Compound; Symmetry; System; Functional; Remark; Result
monoclinic hafnium oxide; P2_1/c, #14; substitutional Ca impurity at the Hf site (Ca_Hf), total magnetic moment 0 μB for q = 0 and 1 μB for q = -1, metastable configuration at q = -1; r²SCAN; "one charge is never the lowest (negative U); from an extrapolated curve; such values missed their lab check"; relaxation energy (charge 0, from the geometry of charge -1) 3.58 eV
beta-silicon nitride; P6_3/m, #176; substitutional Cd impurity at the Si site (Cd_Si), net spin moment: 1 μB for charge +1, 2 μB for charge 0; HISS; "the spin is unsure; a lower electronic state was found; such values missed their lab check"; "relaxation energy (charge +1, from the geometry of charge 0) 0.83 eV; relaxation energy (charge 0, from the geometry of charge +1) 4.45 eV"
diamond cubic Si; Fd-3m; Ag on Si's site, net spin 2 μB at charge +1 and 1 μB at charge 0; r²SCAN; "the spin is unsure; such values missed their lab check"; "relaxation energy (charge +1, from the geometry of charge 0) 0.03 eV; Huang Rhys factor (charge +1, from the geometry of charge 0) 1.7; effective phonon energy (charge +1, along the +1/0 configuration coordinate) 19 meV; relaxation energy (charge 0, from the geometry of charge +1) 0.03 eV; Huang Rhys factor (charge 0, from the geometry of charge +1) 1.9; effective phonon energy (charge 0, along the +1/0 configuration coordinate) 18 meV"
alpha-quartz SiO2; P3221; vanadium (V, which isn't a vacancy) on Si's site, net spin 1 μB at charge 0 and 2 μB at charge -1; HISS; such values missed their lab check; "relaxation energy (charge 0, from the geometry of charge -1) 1.41 eV; Huang Rhys factor (charge 0, from the geometry of charge -1) 25; effective phonon energy (charge 0, along the 0/-1 configuration coordinate) 48 meV; relaxation energy (charge -1, from the geometry of charge 0) 1.41 eV; Huang Rhys factor (charge -1, from the geometry of charge 0) 27; effective phonon energy (charge -1, along the 0/-1 configuration coordinate) 44 meV"
alpha-gallium nitride; -; substitutional Sb impurity at the Ga site (Sb_Ga), net spin moment: 0 μB for charge +2, 1 μB for charge +1; HSE06; "from an extrapolated curve; such values missed their lab check"; "relaxation energy (charge +1, from the geometry of charge +2) 0.57 eV; Huang Rhys factor (charge +1, from the geometry of charge +2) 12"
IGZO; P2/m, #10; Sn–vacancy complex (Sn_Ga–V_O), cations ordered, O site, first shell of 2 Ga + 2 Zn with mean distance 1.99 Å, m_tot = 0 μB at q = +3 and 1 μB at q = +2, metastable (not lowest-energy) state at q = +3; DD-r2SCAN; "one charge is never the lowest (negative U); the pair isn't bound at some charges; such values missed their lab check"; "relaxation energy (charge +3, from the geometry of charge +2) 1.34 eV; Huang Rhys factor (charge +3, from the geometry of charge +2) 67; effective phonon energy (charge +3, along the +3/+2 configuration coordinate) 17 meV; relaxation energy (charge +2, from the geometry of charge +3) 1.57 eV; Huang Rhys factor (charge +2, from the geometry of charge +3) 63; effective phonon energy (charge +2, along the +3/+2 configuration coordinate) 22 meV"
4H-SiC; P63mc; interstitial B, net spin 1 μB at charge +2 and 0 μB at charge +1; HSE06; such values missed their lab check; "relaxation energy (charge +2, from the geometry of charge +1) 0.59 eV; Huang Rhys factor (charge +2, from the geometry of charge +1) 9.0; effective phonon energy (charge +2, along the +2/+1 configuration coordinate) 61 meV; relaxation energy (charge +1, from the geometry of charge +2) 0.47 eV; Huang Rhys factor (charge +1, from the geometry of charge +2) 6.5; effective phonon energy (charge +1, along the +2/+1 configuration coordinate) 65 meV"
diamond-cubic germanium; -; Ga-vacancy complex (Ga_Ge–V_Ge), net spin moment: 0 μB for charge -1, 1 μB for charge -2; DD-r2SCAN; "the spin is unsure; depends on the cell's size; such values missed their lab check"; "relaxation energy (charge -1, from the geometry of charge -2) 0.02 eV; Huang Rhys factor (charge -1, from the geometry of charge -2) 1.7; effective phonon energy (charge -1, along the -1/-2 configuration coordinate) 12 meV; relaxation energy (charge -2, from the geometry of charge -1) 0.02 eV; Huang Rhys factor (charge -2, from the geometry of charge -1) 1.8; effective phonon energy (charge -2, along the -1/-2 configuration coordinate) 12 meV"